First-principles data

compound	symmetry	system	theory	remark	result
protonolysis reaction SiCl(OH)<sub>3</sub>(g) + H<sub>2</sub>O(g) → Si(OH)<sub>4</sub>(g) + HCl(g)	-	-	PW6B95-D3(BJ)//ωB97X-D3(BJ)	-	enthalpy of reaction at 298 K -14.4 kJ mol⁻¹
amorphous In-Zn oxide (In:Zn = 5:1)	-	O atom (bonded to 3 In and 1 Zn; 3.34 Å from the defect) at interstitial H (charge -1; as a hydroxyl; nearest metals Zn at 2.5 Å, In at 2.6 Å, In at 2.6 Å, In at 2.7 Å and In at 3.1 Å)	r2SCAN	such values missed their lab check; a learned potential made the glass; it may ionize in a larger cell; metals trap two of the electrons, and in HSE06 such forms are almost never as stable as charge +1; includes a lasting rearrangement of the glass	¹⁷O quadrupole coupling C_Q (eQV_zz/h) -2.14 MHz; asymmetry parameter η of the electric field gradient tensor 0.62
monoclinic hafnium dioxide	P2<sub>1</sub>/c	Sc–Ti complex (Sc<sub>Hf</sub>–Ti<sub>Hf</sub>), charge 0, spin 1/2, about C1 symmetry, nucleus: O with 3 Hf at 2.03 to 2.16 Å, 2.85 Å from the atom with the most spin	r2SCAN on HSE06 geometries	a lower, rearranged state exists	oxygen-17 quadrupole coupling constant (QCC) -1.07 MHz; Voronoi atomic spin population ρ 0.049 electrons
B1 lead(II) selenide	-	As dopant on a Se site (As<sub>Se</sub>)	r2SCAN+rVV10 with HSE06 band edges + a hydrogenic model with r2SCAN's band mass	spin-orbit coupling matters here, and is left out; this method missed its lab check	(0/−) thermodynamic transition level above the valence band edge 0.00 eV; (0/−) thermodynamic transition level below the conduction band edge 0.72 eV
amorphous form of In<sub>2</sub>O<sub>3</sub>	-	In atom (bonded to 6 O; 2.62 Å from the defect) at interstitial H (charge -1; as H on metal; nearest metals In at 1.7 Å, In at 2.2 Å, In at 2.6 Å, In at 2.8 Å and In at 2.9 Å)	r2SCAN	such values missed their lab check, which had only other elements; a learned potential made the glass; usually not the lowest form at this charge	nuclear quadrupole interaction constant C_Q(¹¹⁵In) -200 MHz; asymmetry parameter η of the electric field gradient tensor 0.20
Si(100)-(2×1) with the dangling bond of each dimer atom saturated by H	-	band of the bend of CH bonded to two C and Hf (the 6th highest in wavenumber of 6 such; 2 modes per cell) at the reacting site after the step Si-H* + Hf(MeCp)2Me(OMe) → Si-Hf(MeCp)2(OMe)* + CH4, 1.2 nm² cell	rev-vdW-DF2	the product may have lower forms	intensity-weighted mean harmonic frequency 777 cm-1
MgZnO<sub>2</sub> (Pmc21) with 3.12% of the O sites occupied by F (1.3×10²¹ cm⁻³)	-	ordered alloy, periodic array of neutral dopants, site beside 2 Mg and 2 Zn, at the undoped r2SCAN lattice, site symmetry m, no spin-orbit coupling	r2SCAN	not checked against measurements; another form is close in energy, and other methods may prefer it	ratio of free-electron concentration to dopant concentration 1
reaction Rh(CH2CHCH2)* → Rh* + CH2CHCH2* on Al/Rh-terminated RhAl(110) precovered with 3.0 I per nm²	-	1.01 nm² cell	r2SCAN+rVV10//rev-vdW-DF2	this method puts whole depositions too far uphill	reaction energy for separately adsorbed reactants and products 0.30 eV
amorphous Al2O3 on amorphous InGaZn4O7	-	O atom (bonded to 3 In at 2.07 to 2.15 Å; 2.4 Å from the defect's centre; 2.6 Å into the amorphous InGaZn4O7 from the interface) at an O vacancy (charge 0; 1.4 Å into the amorphous InGaZn4O7 from the interface) in a stack	HSE06 ΔSCF	atoms' shifts narrowly missed their lab check; one small model of the interface	O 1s BE shift (reference: mean peak position inside the amorphous InGaZn<sub>4</sub>O<sub>7</sub>, defect absent) -0.41 eV
bare AlN(10-10) surface	-	ordered monolayer of the sulfonic acid C4H10O3S (R-SO3H → RSO3* + H*, R = butyl, H* on a surface anion), 4.32 molecules per nm², 2 per cell	r2SCAN+rVV10 on rev-vdW-DF2 geometries	not checked against measurements	grafting energy per molecule from the vapour onto the ungrafted surface (favourable when negative) -4.90 eV
α-cristobalite SiO<sub>2</sub>(101) slab bearing 4.9 single silanols (≡Si-OH) per square nanometer of surface	-	band of the Si-O stretch of OH bonded to Hf and Si (mixed with the motion of the slab's own bonds; one mode per cell) at the reacting site after the step B-O-H* + Hf(NMe2)4 → B-O-Hf(NMe2)3* + HNMe2 (earlier: BCl3 binds at O-H and loses Cl as HCl, then H2O replaces the grafted group's Cl with OH, releasing HCl (twice)), 1.6 nm² cell	rev-vdW-DF2	not checked against measurements; the product may have lower forms	IR intensity per cell from the dynamic dipole normal to the surface 140 km/mol
amorphous In-Ga-O with In:Ga = 3:1	-	In atom (bonded to 6 O; 3.23 Å from the defect) at an O vacancy holding two H (charge 0; as two H on metals; the missing O was bonded to 4 In; nearest metals In at 2.2 Å, In at 2.2 Å, In at 2.2 Å, In at 2.4 Å and In at 3.7 Å)	HSE06 on r2SCAN geometries	such values missed their lab check, which had only other elements; a learned potential made the glass	nuclear quadrupole interaction constant C_Q(¹¹⁵In) -204 MHz